Calculated properties

[vdW-DF] IrPdSi2 in Pmc21 (remark: doubtful: it includes the strain energy of another functional's geometry): formation enthalpy = -0.43 eV atom⁻¹
[r2SCAN+rVV10] PbVAsO6 in P312 (remark: doubtful): conduction-band effective mass = 1.40 m_0
[PBEsol+SOC] RhNi3 in I4/mmm, (100) face, thickness t = 3.5 Å: workfunction = 5.09 eV
[LDA (VWN)] CrSeI in P21/m: maximum local spin moment = 2.862 μB
[r2SCAN] Co2NiGa3 in P-3m1 (remark: doubtful): cell volume per atom = 11.8 Å³/atom
[r2SCAN] CaF2-type iron disilicide, (110) face, thickness t = 7.6 Å: mean nearest-neighbour distance = 2.310 Å, film thickness t from the outermost nuclear positions = 6.002 Å, shortest interatomic distance = 2.294 Å
[r2SCAN] NaLaNiWO6 in P21/m, Mn_{Na} center, substituted fraction x = 1/4: a = 5.495 Å, length of lattice vector b = 5.507 Å, c lattice constant = 7.804 Å, ⟨d⟩ from the doped site to its 7 NNs = 2.448 Å, change in average atomic volume = -0.284 %
[PBE0] hexagonal mercuric oxide, Co_{Hg} center, substituted fraction x = 1/12: calculated gap between the highest occupied and lowest unoccupied levels = 2.208 eV, total spin moment per cell = 3 μB, maximum local spin moment = 2.669 μB
[HISS] ZrTi3C2S2 in P3m1, neutral Vac_{C} center (next to 6 Ti), 32-atom simulation cell: electronic DOS in a window of about ±0.4 eV centered on the Fermi energy = 0.343 states/eV per atom
[HSE06] Ti2Nb2CN3 in P4mm: calculated VBM–CBM gap = 0.00 eV
[r2SCAN] Na3GaF6 in R-3, Pb substituting for Ga, 1 in 4: total spin moment per cell = 1 μB, maximum local spin moment = 0.240 μB
[SCAN+rVV10] NaLiZnO2 in C2/m, (100) face, thickness t = 5.3 Å: calculated Eg (direct) = 2.331 eV
[PBEsol] Pd5CuIn4 in P4/mmm: electronic DOS in a window of about ±0.2 eV centered on the Fermi energy = 0.373 states/eV per atom
[r2SCAN] Fe8Zn in I4/mmm, neutral Vac_{Fe} center (14-fold site), in the zinc-rich limit, using a cell of 27 atoms: ΔEf = 1.74 eV
[HSE06] Hf2Zr2N3 in P-1, C_{N} center (next to 2 Hf and 4 Zr), substituted fraction x = 1/12: electronic DOS in a window of about ±0.4 eV centered on the Fermi energy = 0.306 states/eV per atom
[r2SCAN] Sr2Au4SnGe3 in P-4m2: cell volume per atom = 22.4 Å³/atom
[PBEsol+DMFT] iron monoaluminide in Imma, (001) face, thickness t = 8.2 Å: largest paramagnetic-state d-shell local moment at long times = 1.981 μB, max. d-shell μ_inst = 2.371 μB
[r2SCAN] HfNiSi in R-3m, (10-11) face, thickness t = 10.5 Å: workfunction = 4.02 eV
[HSE06] TiTaNbRu3 in P4mm, (110) face, thickness t = 4.3 Å: calculated VBM–CBM gap = 0.00 eV
[HSE06] NbIrCo4 in F-43m, Ni substituting for Co, 1 in 16 (remark: doubtful: the run may have ended in a false, metastable or unconverged electronic or spin state): ΔE_sub = -0.70 eV
[N12] LaAuAs in P63/mmc, (11-20) face, thickness t = 6.6 Å: electronic DOS in a window of about ±0.2 eV centered on the Fermi energy = 0.676 states/eV per atom
[HSE06] In4Ga2PAs5 in P1, neutral As interstitial, 36-atom cell: calculated largest Eg near the Fermi energy = 0.827 eV, calculated gap between the highest occupied and lowest unoccupied levels = 0.000 eV
[PET-MAD-S 1.6+D3(BJ) (machine-learned potential)] Sb2SeTe2 in P21/m: formation enthalpy = -0.18 eV atom⁻¹
[PBEsol] Fe3Al in Fm-3m, Ca substituting for Fe (next to 4 Al and 4 Fe), 1 in 24: a = 5.735 Å, ⟨d⟩ from the doped site to its 8 NNs = 2.632 Å, change in average atomic volume = 3.962 %